Computed values

We ran r²SCAN with HSE06 band edges on F on O's site in La3BO3N2 in Pnma (site 4c at 0.47 0.25 0.11, in the growth that favours it most) (remark: further charges may be stable) and found that its defect formation enthalpy with the Fermi energy at midgap is -0.90 eV.
We ran r²SCAN with HSE06 band edges on antisite Sr on the Bi sublattice in SrBiO2Br in Cmcm, No. 63 (at the allowed chemical potentials that minimize its formation energy) (remark: further charges may be stable) and found that its defect formation enthalpy with the Fermi energy at midgap is -0.21 eV.
When Cl on O's site in rock-salt BaO in Fm-3m (in the growth that favours it most) is calculated with r²SCAN with HSE06 band edges (remark: further charges may be stable), the defect formation enthalpy with the Fermi energy at midgap is -0.54 eV.
We ran r²SCAN+rVV10 with HSE06 band edges on Mn at the Pt position in 1T-platinum disulfide (at the allowed chemical potentials that minimize its formation energy) and found that its defect formation enthalpy with the Fermi energy at midgap is 0.39 eV.
When O at the F position in cesium lithium aluminum fluoride Cs2LiAl3F12 in R-3m, No. 166 (Wyckoff position 18h (0.13, 0.87, 0.18), at the chemical potential limit most favourable to the defect) is calculated with r²SCAN with HSE06 band edges, the defect formation enthalpy with the Fermi energy at midgap is 1.07 eV.
When Mn at the Hf position in Li2HfO3 (lithium hafnate) in C2/c, No. 15 (at the allowed chemical potentials that minimize its formation energy) is calculated with r²SCAN with HSE06 band edges (remark: further charges may be stable), the defect formation enthalpy with the Fermi energy at midgap is 0.51 eV.
We ran r²SCAN with HSE06 band edges on vanadium at the Ga position in SrGa2O4 (strontium gallate) in P21, No. 4 (Wyckoff position 2a at (0.22, 0.67, 0.72), chemical potentials most favourable to the defect) (remark: further charges may be stable) and found that its defect formation enthalpy with the Fermi energy at midgap is -0.52 eV.
We ran r²SCAN+rVV10 with HSE06 band edges on S at the O position in barium oxide Ba4O3 in P-43m, No. 215 (at the allowed chemical potentials that minimize its formation energy) and found that its defect formation enthalpy with the Fermi energy at midgap is 0.78 eV.
When Mn on Mg's site in MgCdTe2 in P-4m2 (in the growth that favours it most) is calculated with r²SCAN+rVV10 with HSE06 band edges (remark: further charges may be stable), the defect formation enthalpy with the Fermi energy at midgap is 0.09 eV.
We ran r²SCAN with HSE06 band edges on W at the Nb position in strontium aluminum niobium oxide Sr4AlNbO8 in P21/c, No. 14 (at the allowed chemical potentials that minimize its formation energy) and found that its defect formation enthalpy with the Fermi energy at midgap is -0.98 eV.
We ran r²SCAN with HSE06 band edges on Ni at the Hf position in Hf2(CN2)N2 in P-3m1, No. 164 (reservoirs: phases into which the host would decompose) and found that its defect formation enthalpy with the Fermi energy at midgap is 2.74 eV.
When antisite O on the N sublattice in Hf2ON2 in P1, No. 1 (Wyckoff position 1a at (0.98, 0.2, 0.92), chemical potentials most favourable to the defect) is calculated with r²SCAN with HSE06 band edges (remark: further charges may be stable), the defect formation enthalpy with the Fermi energy at midgap is -0.42 eV.
We ran r²SCAN with HSE06 band edges on Ge on Si's site in MnAlSi in I4mm (in the growth that favours it most) (remark: further charges may be stable) and found that its defect formation enthalpy with the Fermi energy at midgap is 0.62 eV.
When Fe at the Sb position in BaSbO2Cl in Cmcm, No. 63 (at the allowed chemical potentials that minimize its formation energy) is calculated with r²SCAN with HSE06 band edges, the defect formation enthalpy with the Fermi energy at midgap is 0.56 eV.
When Sb at the Ge position in BaGe4O9 (barium tetragermanate) in P321, No. 150 (Wyckoff position 1a at (0, 0, 0), chemical potentials most favourable to the defect) is calculated with r²SCAN with HSE06 band edges, the defect formation enthalpy with the Fermi energy at midgap is -0.53 eV.
We ran r²SCAN with HSE06 band edges on antisite vanadium on the Zn sublattice in α-zinc pyrovanadate (at the allowed chemical potentials that minimize its formation energy) and found that its defect formation enthalpy with the Fermi energy at midgap is -0.45 eV.
We ran r²SCAN+rVV10 with HSE06 band edges on Gd at the Cd position in Cd(CH4N2S)2(SCN)2·2H2O in P-1, No. 2 (reservoirs: phases into which the host would decompose) and found that its defect formation enthalpy with the Fermi energy at midgap is 1.83 eV.
When Si on B's site in BaAl(BO3)F2 in P-62c (in the growth that favours it most) is calculated with r²SCAN with HSE06 band edges (remark: further charges may be stable), the defect formation enthalpy with the Fermi energy at midgap is 0.59 eV.
We ran r²SCAN with HSE06 band edges on a K self-interstitial in scheelite-type potassium pertechnetate (at the allowed chemical potentials that minimize its formation energy) (remark: further charges may be stable) and found that its defect formation enthalpy with the Fermi energy at midgap is -0.02 eV.
When interstitial Cd in MgCd3Se4 in P-43m (in the growth that favours it most) is calculated with r²SCAN+rVV10 with HSE06 band edges (remark: further charges may be stable), the defect formation enthalpy with the Fermi energy at midgap is 0.44 eV.
When Mn at the Cu position in CuHg2BS4 in I-4, No. 82 (at the allowed chemical potentials that minimize its formation energy) is calculated with r²SCAN with HSE06 band edges (remark: further charges may be stable), the defect formation enthalpy with the Fermi energy at midgap is 0.27 eV.
When Co at the Zn position in ZnTa2O6 (zinc tantalate) in P42/mnm, No. 136 (at the allowed chemical potentials that minimize its formation energy) is calculated with r²SCAN with HSE06 band edges (remark: further charges may be stable), the defect formation enthalpy with the Fermi energy at midgap is 0.00 eV.
When P at the Si position in Ba4MgSi2N6 in Fddd, No. 70 (at the allowed chemical potentials that minimize its formation energy) is calculated with r²SCAN with HSE06 band edges, the defect formation enthalpy with the Fermi energy at midgap is -0.33 eV.
When vanadium at the Sb position in AgGeSbO5 in C2/c, No. 15 (at the allowed chemical potentials that minimize its formation energy) is calculated with r²SCAN with HSE06 band edges, the defect formation enthalpy with the Fermi energy at midgap is 0.98 eV.
When Cl at the O position in Ta2O5 (tantalum pentoxide) in Cm, No. 8 (Wyckoff position 2a at (0.59, 0, 0.37), chemical potentials most favourable to the defect) is calculated with r²SCAN with HSE06 band edges (remark: further charges may be stable), the defect formation enthalpy with the Fermi energy at midgap is 0.38 eV.
We ran r²SCAN with HSE06 band edges on Cl on O's site in fergusonite LuNbO4 in C2/c (site 8f at 0.17 0.29 0.66, in the growth that favours it most) (remark: further charges may be stable) and found that its defect formation enthalpy with the Fermi energy at midgap is 1.18 eV.
When F at the O position in NaAu(IO3)4 in P1, No. 1 (1a position, fractional coordinates 0.85, 0.34, 0.55, equilibrated with the crystal's decomposition phases) is calculated with r²SCAN with HSE06 band edges, the defect formation enthalpy with the Fermi energy at midgap is 0.37 eV.
We ran r²SCAN with HSE06 band edges on Tb at the Ba position in 1:2 ordered perovskite barium magnesium niobate (Wyckoff position 1a at (0, 0, 0), chemical potentials most favourable to the defect) (remark: further charges may be stable) and found that its defect formation enthalpy with the Fermi energy at midgap is -0.26 eV.
When Al at the Ti position in ZnTi(BO3)2 in P21/c, No. 14 (at the allowed chemical potentials that minimize its formation energy) is calculated with r²SCAN with HSE06 band edges (remark: further charges may be stable), the defect formation enthalpy with the Fermi energy at midgap is 0.48 eV.
We ran r²SCAN with HSE06 band edges on Mn at the Er position in xenotime erbium phosphate (at the allowed chemical potentials that minimize its formation energy) and found that its defect formation enthalpy with the Fermi energy at midgap is -0.57 eV.
We ran r²SCAN with HSE06 band edges on interstitial Ge in TiGeO4 in Cmmm (in the growth that favours it most) (remark: further charges may be stable) and found that its defect formation enthalpy with the Fermi energy at midgap is -1.76 eV.
When a Rb self-interstitial in NZP-type rubidium zirconium phosphate (at the allowed chemical potentials that minimize its formation energy) is calculated with r²SCAN with HSE06 band edges (remark: further charges may be stable), the defect formation enthalpy with the Fermi energy at midgap is 0.48 eV.